First-principles data

Task: estimate the PBEsol result for a Ru dopant on a Zn site in chalcopyrite-type ZnGeP₂ (1/8 substitution).
Answer: substitution energy 1.06 eV

Q: What does HSE06 give for a S dopant on an O site (6-fold site) in Sr₆NbO₈ in I4/mmm (1/16 substitution)?
A: The substitution energy is 2.82 eV.

Task: estimate the PET-OMat-S (machine-learned potential) result for a Fe dopant on a Ru site in La₅Ru₃Al₂ in I2₁3 (1/12 substitution).
Answer: substitution energy 1.09 eV

Task: estimate the HSE06 result for a Cu dopant on a Ga site in CaRh₃GaGe in P6̄m2 (1/6 substitution).
Answer: substitution energy 2.16 eV

Q: What does BEEF-vdW give for a Si dopant on an Al site in CaAl₂Te₄ in Cccm (1/12 substitution) (remark: doubtful: it includes the strain energy of another functional's geometry)?
A: The substitution energy is 1.86 eV.

Task: estimate the r2SCAN result for a Pt dopant on a Pd site in Sr₂Pd in I4/mmm (1/9 substitution).
Answer: substitution energy -0.72 eV

Q: What does PBEsol give for an I dopant on a Se site (next to 4 Cu) in Cu₄TeSe₅ in Pmmn (1/20 substitution)?
A: The substitution energy is 0.16 eV.

Q: What does HSE06 give for Pb substituting for Ga in LaGa3 in P63/mmc (1 in 18)?
A: The substitution energy is 0.69 eV.

Q: What does PET-OMat-S (machine-learned potential) give for Ti substituting for Zr in Zr2Fe2In in P4/mbm (1 in 12)?
A: The substitution energy is 0.32 eV.

Task: estimate the r2SCAN+SOC result for a Ge dopant on a Ti site in L21 TiCu₂Al (1/8 substitution).
Answer: substitution energy 1.86 eV

Task: estimate the MS-B86bl result for Mn substituting for Ru in Ru2FeAl in R-3m (1 in 16) (remark: doubtful: it includes the strain energy of another functional's geometry).
Answer: substitution energy 0.47 eV

Q: What does LDA give for a Re dopant on a Si site in Co₂HfSi₂ in I4/mmm (1/10 substitution) (remark: doubtful: it includes the strain energy of another functional's geometry)?
A: The substitution energy is 3.50 eV.